{"formula": "AcRe2O8Br", "sg": "No. 12", "xc": "r2SCAN shifted to the HSE06 gap", "refractive index at long wavelengths": 1.82, "electronic permittivity": 3.32, "refractive index at 589 nm": 1.87, "birefringence at long wavelengths": 0.068, "birefringence at 589 nm": 0.071, "Abbe number": 24}